Relaxed structures from a DFT study of Ge at the Σ5 (310)[001] symmetric tilt grain boundary in fcc Ir

They can include metastable forms and reference structures, such as a clean host or a free molecule. Learned potentials proposed many of the starting structures, and made any amorphous part.

A slab (GeIr175), relaxed in r2SCAN with the first 24 atoms held:
176
Lattice="7.69 6.0794 0 -7.69 6.0794 0 0 0 39.18" pbc="T T F"
Ir -0.961 1.838 17.777
Ir -4.806 7.916 17.777
Ir -0.96 7.917 17.777
Ir 2.884 7.917 17.777
Ir -2.883 3.642 18.5
Ir 0.962 3.641 18.5
Ir -2.883 9.721 18.5
Ir 0.962 9.721 18.5
Ir -4.806 5.579 18.999
Ir -0.961 5.579 18.999
Ir 2.884 5.579 18.999
Ir 6.73 5.579 18.999
Ir -0.961 2.539 20.18
Ir 2.884 2.539 20.18
Ir -0.96 8.618 20.18
Ir 2.884 8.618 20.18
Ir -6.728 6.681 20.678
Ir -2.883 6.681 20.678
Ir 0.962 6.681 20.678
Ir 4.807 6.681 20.678
Ir -4.806 4.878 21.401
Ir -0.961 4.878 21.401
Ir 2.884 4.877 21.401
Ir -0.96 10.957 21.401
Ir -2.888 3.672 6.49
Ir 0.957 3.672 6.49
Ir -2.888 9.751 6.49
Ir 0.957 9.751 6.49
Ir -4.81 5.445 7.03
Ir -0.965 5.445 7.03
Ir 2.88 5.445 7.03
Ir 6.725 5.445 7.03
Ir 0.959 1.213 7.559
Ir -2.886 7.293 7.559
Ir 0.959 7.293 7.559
Ir 4.804 7.293 7.559
Ir -0.965 3.026 8.089
Ir 2.88 3.026 8.089
Ir -0.965 9.106 8.089
Ir 2.88 9.106 8.089
Ir -2.885 4.899 8.759
Ir 0.96 4.899 8.759
Ir 4.805 4.899 8.76
Ir 0.96 10.979 8.76
Ir -4.807 6.736 9.355
Ir -0.962 6.736 9.355
Ir 2.883 6.736 9.355
Ir 6.728 6.736 9.355
Ir -2.885 2.439 9.961
Ir 0.96 2.439 9.961
Ir -2.885 8.519 9.961
Ir 0.96 8.519 9.961
Ir -4.807 4.262 10.563
Ir -0.962 4.262 10.563
Ir 2.883 4.262 10.563
Ir -0.962 10.341 10.563
Ir -6.73 6.092 11.166
Ir -2.885 6.092 11.166
Ir 0.96 6.092 11.167
Ir 4.805 6.092 11.166
Ir -0.963 1.833 11.796
Ir -4.808 7.912 11.796
Ir -0.963 7.912 11.796
Ir 2.882 7.912 11.796
Ir -2.885 3.655 12.393
Ir 0.96 3.655 12.393
Ir -2.885 9.735 12.393
Ir 0.96 9.735 12.393
Ir -4.806 5.466 12.983
Ir -0.961 5.466 12.983
Ir 2.884 5.466 12.983
Ir 6.728 5.466 12.983
Ir 0.96 1.23 13.616
Ir -2.885 7.309 13.616
Ir 0.96 7.309 13.616
Ir 4.805 7.309 13.616
Ir -0.962 3.044 14.23
Ir 2.883 3.044 14.23
Ir -0.962 9.123 14.23
Ir 2.883 9.123 14.23
Ir -2.885 4.872 14.826
Ir 0.96 4.872 14.826
Ir 4.805 4.872 14.827
Ir 0.96 10.951 14.826
Ir -4.806 6.686 15.398
Ir -0.961 6.686 15.398
Ir 2.884 6.686 15.398
Ir 6.729 6.685 15.398
Ir -2.884 2.422 16.051
Ir 0.961 2.422 16.051
Ir -2.884 8.501 16.051
Ir 0.961 8.502 16.051
Ir -4.806 4.273 16.672
Ir -0.96 4.273 16.672
Ir 2.884 4.273 16.672
Ir -0.96 10.352 16.672
Ir -6.729 6.066 17.274
Ir -2.884 6.066 17.275
Ir 0.961 6.066 17.275
Ir 4.806 6.066 17.275
Ir -2.884 3.027 21.907
Ir 0.961 3.029 21.904
Ir -2.883 9.105 21.903
Ir 0.961 9.107 21.904
Ir -0.959 1.234 22.504
Ir -4.804 7.314 22.507
Ir -0.962 7.314 22.507
Ir 2.883 7.313 22.504
Ir -6.727 5.462 23.127
Ir -2.884 5.462 23.13
Ir 0.959 5.461 23.127
Ir 4.806 5.463 23.127
Ir -0.964 3.647 23.778
Ir 2.883 3.648 23.782
Ir -0.96 9.727 23.782
Ir 2.886 9.726 23.778
Ir 0.961 1.833 24.351
Ir -2.885 7.913 24.355
Ir 0.961 7.912 24.35
Ir 4.805 7.909 24.362
Ir -4.805 6.085 24.948
Ir -0.963 6.086 24.949
Ir 2.884 6.086 24.947
Ir 6.727 6.087 24.947
Ir -2.885 4.266 25.567
Ir 0.957 4.271 25.559
Ir 4.806 4.268 25.563
Ir 0.964 10.351 25.559
Ir -0.946 2.436 26.2
Ir 2.883 2.427 26.196
Ir -0.962 8.506 26.197
Ir 2.869 8.514 26.2
Ir -6.731 6.691 26.781
Ir -2.886 6.7 26.789
Ir 0.962 6.691 26.78
Ir 4.806 6.706 26.776
Ir -4.804 4.873 27.383
Ir -0.965 4.873 27.382
Ir 2.884 4.871 27.385
Ir -0.965 10.949 27.385
Ir -2.885 3.072 28.009
Ir 0.959 3.052 28.012
Ir -2.885 9.135 28.032
Ir 0.962 9.131 28.01
Ir -0.969 1.221 28.598
Ir -4.811 7.302 28.62
Ir -0.958 7.302 28.621
Ir 2.889 7.301 28.6
Ir -6.728 5.481 29.207
Ir -2.885 5.495 29.229
Ir 0.958 5.48 29.207
Ir 4.805 5.469 29.198
Ir -0.97 3.69 29.831
Ir 2.887 3.694 29.822
Ir -0.966 9.774 29.822
Ir 2.89 9.77 29.829
Ir 0.952 1.854 30.425
Ir -2.885 7.942 30.421
Ir 0.966 7.934 30.424
Ir 4.806 7.918 30.44
Ir 2.878 6.075 31.014
Ir 6.732 6.077 31.013
Ir -4.821 6.062 31.09
Ir -0.951 6.062 31.089
Ir -2.886 4.252 31.624
Ir 0.988 4.264 31.604
Ir 0.93 10.342 31.603
Ir -0.96 2.38 32.155
Ir 2.882 2.421 32.17
Ir -0.965 8.501 32.171
Ir 2.878 8.459 32.153
Ir 4.806 6.355 32.607
Ge 4.803 3.876 32.724
Ir -6.761 6.707 32.691
Ir -2.886 6.712 32.689
Ir 0.988 6.708 32.69
